Simulation summary

crystal	space group	method	density of states N(E) averaged over approximately EF ± 0.4 eV [states/eV per atom]
rock-salt HfN	Fm-3m	SCAN	0.286